With r²SCAN molecular dynamics, we obtain for the recoil ejection of HfF4 from the surface of fluorinated monoclinic HfO2(-111), with 18.3 F per nm², then modified (O replaced by 2 F: 2.3 per nm²) (outward-normal kick to the whole HfF4 group incl. shared ligands, 3 Hf-F and 2 F-Hf bonds to the surface, Hf 1.52 Å below the highest atom, 1.31 nm² cell, 0 K, single trajectory at 10.42 eV recoil) (remark: may be off, as the trajectory didn't conserve energy well) a ΔE_pot at 20.04 fs of 1.51 eV, a ΔE_pot at 41.04 fs of 3.18 eV, a ΔE_pot at 65.04 fs of 4.46 eV, a ΔE_pot at 98.04 fs of 6.27 eV, a ΔE_pot at 142.74 fs of 5.83 eV and a ΔE_pot at 211.75 fs of 6.18 eV.
With PBEsol, we obtain for the band of the symmetric C-H stretch of CH3 bonded to C (6 modes per cell) at the reacting site after the step O-H* + Hf(NEt2)4 → O-Hf(NEt2)3* + HNEt2 on α-cristobalite SiO2(101) surface with 4.9 single silanol groups per nm² (in-plane cell area of 1.6 nm²) (remark: the product may have lower forms) an average length of the bonds undergoing the stretching vibration of 1.104 Å.